Calculated properties

- tetragonal VFeGa [I4mm, tetragonal], (110) face, 18.1 Å film: DFT (r2SCAN) mean distance to the closest neighbouring atom 2.390 Å, distance between the top and bottom atomic planes of the slab 16.68 Å, minimum nearest-neighbour distance 2.264 Å
- monoclinic Ga₄AlN₂P₃ [Cm, monoclinic]: DFT (r2SCAN) average DOS within approximately ±0.4 eV of the Fermi level 0.046 states/eV per atom
- monoclinic HfTi₃Ni₃Si₅ [Pm, monoclinic]: BEEF-vdW average DOS within approximately ±0.4 eV of the Fermi level 0.679 states/eV per atom
- orthorhombic MgPt₄NiPd₃ [Fmm2, orthorhombic]: hybrid DFT (HSE06) (remark: doubtful) enthalpy of mixing ΔH_mix from the I4/mmm end members MgPt₄Pd₄ and MgPt₄Ni₄ -33.55 meV per atom
- Cu2PdSiTe4 [I-42m]: DFT (r2SCAN) lattice constant a 6.035 Å, length of lattice vector c 11.47 Å
- K2NiF4-type Sr₂RuO₄, (100) face, 9.6 Å film: SevenNet-l3i5 (machine-learned potential) specific surface energy 0.9 J/m^2
- tetragonal AgIn₄ [I4/m, tetragonal], (001) face, 9.8 Å film: DFT (PBEsol) (remark: doubtful: the cells may differ in a second way, such as a distortion that only some of them made, so their differences needn't come from the stated change) average DOS within approximately ±0.2 eV of the Fermi level 0.373 states/eV per atom
- Co2AgS4 [I41/amd], Se substituting for S, 1 in 16: DFT (PBEsol) lattice constant a 6.806 Å, length of lattice vector c 9.624 Å, average nearest-neighbor distance at the 4-coordinate dopant site 2.377 Å, change in average atomic volume 0.992 %
- triclinic Ag₂SnAsSe₄ [P1, triclinic]: OFR2 average DOS within approximately ±0.4 eV of the Fermi level 0.400 states/eV per atom
- hexagonal V₂MoB₆ [P6/mmm, hexagonal], neutral molybdenum-site vacancy (v_{Mo}), 54-atom cell: DFT (PBEsol) average DOS within approximately ±0.4 eV of the Fermi level 0.403 states/eV per atom
- cubic V₃W₅ [Im3̄m, cubic]: r²SCAN+SOC average DOS within approximately ±0.4 eV of the Fermi level 0.609 states/eV per atom
- tetragonal MoAl [P4/nmm, tetragonal], (100) face, 6.4 Å film: HSEsol calculated E_g 0.0 eV
- Au2Sn3 [R-3c]: DFT (r2SCAN) lattice constant a 7.295 Å, length of lattice vector c 16.26 Å
- trigonal UV₂O₆ [P3̄1m, trigonal], (112̄0) face, 4.9 Å film: PBEsol+SOC specific surface energy 0.9 J/m^2
- rhombohedral SrPuO₄ [R3̄m, rhombohedral], (112̄0) face, 7.8 Å film: DFT (PBEsol) (remark: doubtful) calculated E_g 0.0 eV
- rhombohedral ScMoO₂ [R3̄m, rhombohedral], (112̄0) face, 7.6 Å film: hybrid DFT (HSE06) (remark: doubtful: a missing or small moment may come from starting with too little spin, or none) average DOS within approximately ±0.2 eV of the Fermi level 0.150 states/eV per atom